tetragonal Mo₄CP (space group No. 97) | PET-OMat-S (machine-learned potential) | energy of mixing from Mo2P and Mo2C in the I4/mcm structure 137.0 meV/atom
monoclinic Hf₂TeS₃Cl₄ (space group No. 8) | rev-vdW-DF2 | hole mass (harmonic mean over directions) 1.564 m_e | median energy of the optical transitions 5.282 eV | energy of mixing from HfS2Cl2 and HfTe2Cl2 in the C2/m structure -8.293 meV/atom